First-principles data

crystal, space group, theory, enthalpy of formation [eV/atom]
Sr-Au-Ga-Sn compound SrAu2GaSn, #44, OFR2, -0.56